Simulation summary

formula & space group & measured & theory & bulk modulus [GPa] \\
\hline
LiPt5 & P6/mmm, No. 191 & - & r2SCAN & 179 \\
rutile-type SiO2 & - & bulk modulus = 313 GPa (stishovite, isothermal, fitted with K' = 1.7) & PBEsol & 294 \\
rutile RhO2 & - & - & PBEsol & 269 \\
fcc Ba & - & Ba (bcc, Im-3m): bulk modulus = 10.3 GPa & PBEsol & 8 \\
IrRh3 & Pm-3m, No. 221 & - & PBEsol & 322 \\
ordered Nb0.5Ta0.5W & P4/mmm, No. 123 & - & PET-OMAD-S (machine-learned potential) & 224 \\
WMoC & I-4m2 & - & PBEsol & 318 \\
Rb & Im-3m, No. 229 & bulk modulus = 2.66 GPa (298 K, isothermal) & WC & 7 \\
D022 NbAl3 & - & - & PBEsol & 134 \\
ZrW3N4 & Pm-3m & - & r2SCAN & 344 \\
full-Heusler TiNi2Sn & - & - & PBEsol & 174 \\
zinc-blende CdTe & - & bulk modulus = 42.5 GPa (zincblende, ultrasonic) & PBEsol & 42 \\
HfRuPtSi2 & I-4m2 & - & r2SCAN & 213 \\
RbInTe2 & I4/mcm, No. 140 & - & PBEsol & 18 \\
ordered Ga0.25Al0.75N & I-42m, No. 121 & - & PBEsol & 198 \\
NbO & Pm-3m & - & PET-OMAD-S (machine-learned potential) & 236 \\